DFT results

Ta₅CN₄ in R-3m, at 3 GPa | DFT (PBE) | D(E) averaged from about 0.2 eV below to about 0.2 eV above EF 0.371 states/eV per atom
Cd₂SeS in Pmn2₁, +1.5% biaxial strain in the (001) plane, other dimensions held | DFT (PBE) | strain energy 3.222 meV per atom | average in-plane stress (σxx + σyy)/2 (tensile > 0) 1.469 GPa
InGa₆As₇ in R3m, +1.6% biaxial strain in the (11-20) plane, other dimensions held | PET-MAD-S 1.6+D3(BJ) (machine-learned potential) | strain energy 5.643 meV per atom | average in-plane stress (σxx + σyy)/2 (tensile > 0) 2.348 GPa
hexagonal YAlO3 in P63/mmc | DFT (PBEsol) | E − E(Pm-3m) -21.52 meV per atom
L11 NiCu | DFT (PBE) (remark: doubtful) | D(E) averaged from about 0.2 eV below to about 0.2 eV above EF 0.881 states/eV per atom | spin polarization near EF -23.04 % | largest local magnetic moment (spin contribution) 0.168 μB
InSc2AlN4 in P-4m2, +1.5% biaxial strain in the (001) plane | DFT (PBEsol) | effective mass of electrons 0.30 m₀
NaLiHg₂Te₂ in P-3m1 | DFT (PBE) | D(E) averaged from about 0.2 eV below to about 0.2 eV above EF 0.426 states/eV per atom
Pb₂HfTiO₆ in R3m | DFT (PBE) | calculated minimum direct band gap 2.732 eV